compound, space group, system, functional, remark, result
Ti4InGaC2, R-3m, on the lattice of Hf4InGaC2, r2SCAN meta-GGA, -, density of states within about 0.2 eV of the Fermi level 0.390 states/eV per atom
Ir8Fe, #139, -, v2-sregTM, -, density of states within about 0.2 eV of the Fermi level 0.953 states/eV per atom; spin polarisation near the Fermi level 11.31 %; largest spin moment on one atom 2.575 μB
TaS2, -, sheet, DFT (PBEsol), -, density of states within about 0.2 eV of the Fermi level 0.509 states/eV per atom
Au4Cu3Hg, #139, -, HSE06 hybrid DFT, doubtful, density of states within about 0.2 eV of the Fermi level 0.237 states/eV per atom
Cd2AuZn3, #166, -, BEEF-vdW, -, density of states within about 0.2 eV of the Fermi level 0.261 states/eV per atom
Ta9Ir, #12, "uniaxial strain ∥ [010]: +2%, transverse dimensions constant", DFT (PBEsol), -, "density of states within about 0.2 eV of the Fermi level 0.908 states/eV per atom; energy relative to the unstrained cell 6.479 meV/atom; uniaxial stress, positive in tension 6.073 GPa"
Ti2PtAl3, #65, -, r2SCAN meta-GGA, -, density of states within about 0.2 eV of the Fermi level 0.613 states/eV per atom
CaIn2Sb, #123, at a pressure of 4.5 GPa, AM05, -, density of states within about 0.2 eV of the Fermi level 0.428 states/eV per atom
TaPt2Se3Te3, P3m1, on the lattice of VPt2Se3Te3, v2-sregTM, -, density of states within about 0.2 eV of the Fermi level 0.433 states/eV per atom
SiGe8C, R3m, -, v2-sregTM, "doubtful: the k-mesh, or the interpolation on it, may be too coarse", density of states within about 0.2 eV of the Fermi level 0.064 states/eV per atom
Ba2LaAu, #59, -, r2SCAN meta-GGA, -, density of states within about 0.2 eV of the Fermi level 1.363 states/eV per atom
PdSe, #194, -, rVV10, -, density of states within about 0.2 eV of the Fermi level 0.520 states/eV per atom; energy relative to the R-3m structure -49.40 meV/atom